Calculated properties

Ba₂TmCu₃O₆ (space group P4/mmm), (101)-oriented surface, slab thickness = 3.6 Å; PBEsol; avg. NN distance rNN: 1.988 Å; slab thickness between the outermost nuclei: 2.385 Å; shortest interatomic distance d_min: 1.734 Å
Hf₅Ga₂C₃ (space group C2/m), neutral missing Ga atom, 30-atom simulation cell, with respect to the elemental phases; r2SCAN; E_form: 2.9 eV
VPt₃S₂Se₆ (space group Pm); HSE06+D3(BJ) (remark: doubtful: it includes the strain energy of another functional's geometry); formation energy from the elements: -0.5 eV/atom
beta-PbO2 (space group P42/mnm), (001) surface, 5.1 Å film; optPBE-vdW (remark: doubtful: it includes the strain energy of another functional's geometry); E_surf: 1.3 J/m2